Calculated properties

monoclinic titanium palladium nickel silicide Ti2PdNiSi4 (Pm) ([010], [001] shear strain component = +6.75%) was studied in DFT (PBE), where its density of states within about 0.2 eV of the Fermi level equals 0.331 states/eV per atom.
Within r2SCAN+rVV10, trigonal Ti2PtS2Se4 (P3m1) (constrained to the Sn2PtS2Se4 lattice) (remark: doubtful) is found to have a density of states within about 0.2 eV of the Fermi level of 0.199 states/eV per atom.
Within DFT (PBE), CaCu5 (P6/mmm) is found to have a density of states within about 0.2 eV of the Fermi level of 0.423 states/eV per atom.
Within vdW-DF-cx, TiSnTe4 (P2/m) (+2% uniaxial strain along [010], other dimensions held) is found to have a density of states within about 0.2 eV of the Fermi level of 0.558 states/eV per atom.
rhombohedral Pd-Au compound PdAu (R-3m) (-1.2% uniaxial strain parallel to [1-100]) was studied in DFT (PBE) (remark: doubtful: the average over energy may be far from the value at the Fermi level itself, and can even change the other way), where its density of states within about 0.2 eV of the Fermi level equals 0.659 states/eV per atom.
tetragonal copper tin oxide CuSn3O4 (P4mm) (ε_biax = +0.8% in the (001) plane) was studied in r2SCAN+D3(BJ), where its density of states within about 0.2 eV of the Fermi level equals 0.202 states/eV per atom, its energy relative to the unstrained cell equals 1.307 meV/atom and its mean in-plane stress, positive in tension equals 1.738 GPa.
IrAl2 (P4/mmm) (+3% biaxial strain in the (001) plane) was studied in DFT (PBEsol), where its density of states within about 0.2 eV of the Fermi level equals 0.332 states/eV per atom and its mean Fermi velocity equals 8.118 10⁵ m/s.
BiInH6 (Fm-3m) was studied in DFT (PBEsol), where its density of states within about 0.2 eV of the Fermi level equals 0.114 states/eV per atom.
Within r2SCAN meta-GGA, cubic Sr-Pb compound SrPb3 (Pm-3m) (ε_biax = -3% in the (001) plane) (remark: doubtful) is found to have a density of states within about 0.2 eV of the Fermi level of 0.413 states/eV per atom, a mean Fermi velocity of 5.314 10⁵ m/s and an energy relative to the unstrained cell of 10.33 meV/atom.
Pd5SiSn (R3m) was studied in DFT (PBEsol), where its density of states within about 0.2 eV of the Fermi level equals 0.505 states/eV per atom.
hexagonal niobium dicarbide (NbC2) (P6/mmm) (constrained to the NbB2 lattice) was studied in DFT (PBEsol), where its density of states within about 0.2 eV of the Fermi level equals 0.508 states/eV per atom and its mean Fermi velocity equals 7.628 10⁵ m/s.
Within DFT (PBEsol), orthorhombic barium strontium copper oxide BaSrCu2O4 (Amm2) is found to have a density of states within about 0.2 eV of the Fermi level of 0.181 states/eV per atom.
Within SCAN, orthorhombic palladium platinum telluride PdPtTe2 (Pmmm) (+1.5% uniaxial strain parallel to [001]) is found to have a density of states within about 0.2 eV of the Fermi level of 0.201 states/eV per atom and a mean Fermi velocity of 4.879 10⁵ m/s.
AuCu3-type LuPt3 was studied in r2SCAN meta-GGA, where its density of states within about 0.2 eV of the Fermi level equals 0.642 states/eV per atom and its mean Fermi velocity equals 4.268 10⁵ m/s.
tetragonal Ti-Co-Ir-Al compound TiCoIrAl (P4mm) was studied in LAK, where its density of states within about 0.2 eV of the Fermi level equals 0.315 states/eV per atom, its mean Fermi velocity equals 3.952 10⁵ m/s, its spin polarisation near the Fermi level equals 86.83 % and its largest spin moment on one atom equals 1.439 μB.
Within DFT (PBEsol), trigonal Si3CGe2 (P3m1) (ε_biax = -1.5% in the (0001) plane) is found to have a density of states within about 0.2 eV of the Fermi level of 0.175 states/eV per atom, an energy relative to the unstrained cell of 4.986 meV/atom and a mean in-plane stress, positive in tension of -2.845 GPa.